Simulation summary

At the rVV10 level, a neutral S vacancy (V_S) (site 1 of 3) in PdNb2S6 (C2/m, monoclinic) (supercell size: 27 atoms) shows a mean density of states in a window of roughly ±0.4 eV centred on EF of 0.313 states/eV per atom.

According to DFT (r2SCAN), Lu substituting for Sc (Lu_Sc) in LaScTiIr2 (I-4m2, tetragonal) (site fraction 1/5) has a ΔE_sub of 0.40 eV.